We ran LDA+SOC on Li2TlPO4 (I-42m, No. 121) (under uniaxial strain of -0.5% in the [100] direction) and found that its E(ε) − E(0) is 0.050 meV per atom and its axial stress under uniaxial loading (tensile positive) is -0.274 GPa.
We ran r2SCAN meta-GGA on MnAl (Pm-3m) (-1.6% biaxial strain in the (110) plane) (remark: doubtful) and found that its E(ε) − E(0) is 5.971 meV per atom.
When HfSiO4 (I41/amd) (+3% biaxial strain in the (001) plane) is calculated with PET-OMat-S+D3(BJ) (machine-learned potential), the E(ε) − E(0) is 22.19 meV per atom and the mean in-plane stress σ∥ (positive = tensile) is 10.22 GPa.
We ran optPBE-vdW on ordered CuScS0.5Te1.5 (C2, No. 5) (biaxially strained by +0.5% in the (100) plane) and found that its E(ε) − E(0) is 0.254 meV per atom and its mean in-plane stress σ∥ (positive = tensile) is 0.406 GPa.
We ran SOGGA on BeZnSe2 (P-4m2, No. 115) (under uniaxial strain of +1% in the [001] direction) and found that its E(ε) − E(0) is 0.386 meV per atom and its axial stress under uniaxial loading (tensile positive) is 0.711 GPa.
When ordered In0.25Ga0.75P (P3m1, No. 156) (biaxially strained by -2.4% in the (10-10) plane) is calculated with GFN1-xTB (tight binding), the E(ε) − E(0) is 12.45 meV per atom and the mean in-plane stress σ∥ (positive = tensile) is -3.675 GPa.
We ran r²SCAN+D3(BJ) on I8BrCl3 (P1, No. 1) (biaxially strained by -0.75% in the (100) plane) and found that its E(ε) − E(0) is 0.221 meV per atom and its mean in-plane stress σ∥ (positive = tensile) is -0.119 GPa.
We ran HSE06 hybrid DFT on Au3Cu (Pm-3m, No. 221) (applied [110]–[001] shear of +3.6%) and found that its E(ε) − E(0) is 1.990 meV per atom and its σ_shear is 1.339 GPa.
When CuAl2-type Ta2Ni (I4/mcm, No. 140) (biaxially strained by +3% in the (001) plane, cell otherwise fixed) is calculated with PET-MAD-S 1.6 (machine-learned potential), the E(ε) − E(0) is 35.59 meV per atom and the mean in-plane stress σ∥ (positive = tensile) is 11.48 GPa.
We ran PET-OMAD-S (machine-learned potential) on ordered Ge0.6Si0.4 (R-3m, No. 166) (biaxially strained by +3% in the (0001) plane) and found that its E(ε) − E(0) is 19.00 meV per atom and its mean in-plane stress σ∥ (positive = tensile) is 4.516 GPa.
When Na3Ag3Sb2 (R-3m, No. 166) (under uniaxial strain of -1% in the [0001] direction) is calculated with vdW-DF2, the E(ε) − E(0) is 0.282 meV per atom and the axial stress under uniaxial loading (tensile positive) is -0.289 GPa.
When rhombohedral Ca3SiO5 (biaxially strained by -3.6% in the (10-10) plane, cell otherwise fixed) is calculated with DFT (PBEsol), the E(ε) − E(0) is 28.77 meV per atom and the mean in-plane stress σ∥ (positive = tensile) is -10.31 GPa.